Be2C (Fm-3m)
functional: r²SCAN's harmonic phonons
band-gap ZPR (fixed lattice, r2SCAN phonons): -219 meV
phonon-induced bandgap shift ΔE<sub>g</sub> at T = 300 K (r2SCAN phonons, no thermal expansion): -229 meV

chalcopyrite CuAlS<sub>2</sub> (I-42d, #122)
functional: r²SCAN's harmonic phonons
band-gap ZPR (fixed lattice, r2SCAN phonons): -95 meV
phonon-induced bandgap shift ΔE<sub>g</sub> at T = 300 K (r2SCAN phonons, no thermal expansion): -150 meV

GaAlAs2O8 (P-1)
functional: r²SCAN's harmonic phonons
band-gap ZPR (fixed lattice, r2SCAN phonons): -566 meV
phonon-induced bandgap shift ΔE<sub>g</sub> at T = 300 K (r2SCAN phonons, no thermal expansion): -639 meV

triclinic Ca1 Mg1 Mo6 S8 (P1, #1)
functional: r²SCAN's harmonic phonons
band-gap ZPR (fixed lattice, r2SCAN phonons): -93 meV
phonon-induced bandgap shift ΔE<sub>g</sub> at T = 300 K (r2SCAN phonons, no thermal expansion): -168 meV

triclinic Ag1 Al1 Cu1 In2 Li1 Mg4 S10 (P1, #1)
functional: r²SCAN's harmonic phonons
band-gap ZPR (fixed lattice, r2SCAN phonons): -198 meV
phonon-induced bandgap shift ΔE<sub>g</sub> at T = 300 K (r2SCAN phonons, no thermal expansion): -340 meV